K(La) in LaYIn6 intermetallic [P4/mmm, tetragonal] (1 of 4 replaced) was studied in DFT-r2SCAN, where its DOS within ~0.4 eV of EF equals 0.449 states/eV per atom.

Within DFT-HSE06, B(C) in C1 Ca1 Ge2 Mo2 [P4/mmm, tetragonal] (1 of 4 replaced) is found to have a DOS within ~0.4 eV of EF of 0.286 states/eV per atom.

The (101) surface of La4YAu5 [P4/mmm] (14.4 Å film) was studied in DFT-HSE06, where its vacuum work function equals 3.22 eV.

Within vdW-DF3-opt2, O1-NiO2 [P-3m1] is found to have a calculated largest gap near EF of 0.669 eV and a calculated energy gap between occupied and unoccupied states of 0.669 eV.